DFT results

Compound, Case, Theory, Remark, E_seg vs. substitutional solute in bulk Cu (E_seg < 0: segregation favored) [eV]
ruthenium at the Σ9 (114)[1-10] symmetric tilt grain boundary in fcc copper, "solute swapped for a Cu atom 1.0 Å from the plane of the boundary, one per 1.08 nm² of boundary area", DFT-r2SCAN, this method missed its lab check, 0.05